compound & case & theory & length of the newly formed P-Ge bond in the product [Å] & length of the newly formed C-Ge bond in the product [Å] \\
\hline
H-terminated Ge(001)-(2×1) except at the reaction site & reaction PH2C(CH3)3(g) → PH2* + C(CH3)3* (dissociative adsorption) at the two atoms of one dimer (bare Ge and bare Ge), 2.56 nm² cell & r2SCAN+rVV10 & 2.34 & 2.01 \\